{"compound": "monoclinic Sn2Pb3Ge3Te2Se6", "space_group": "Cm", "method": "rVV10", "remark": "doubtful: the cell and its end members may not have kept one structure", "energy of mixing from SnGe3TeSe3 and SnPb3TeSe3 in the Pm structure [meV/atom]": 36.04}
{"compound": "Sn2PbGe5Te2Se6", "space_group": "Cm", "method": "DFT-LDA", "remark": "doubtful: it includes the strain energy of another functional's geometry", "energy of mixing from SnGe3TeSe3 and SnPb3TeSe3 in the Pm structure [meV/atom]": 26.74}